Computed values

Calculations on RbMgP (P4/nmm) with DFT (PBEsol) yield an electron effective mass m* of 0.18 m_e.